Simulation summary

RPBE//rev-vdW-DF2 predicts that the reaction MoO2I2* → MoOI2* + O* on Mo(110) precovered with 14.3 Zn per nm² (1.12 nm² cell) (remark: DFT didn't follow the whole path) has a transition-state level on the energy profile, with the gas-phase reactant as zero of 1.12 eV and a transition-state energy relative to that on the clean surface, both referenced to the gas phase of 4.76 eV.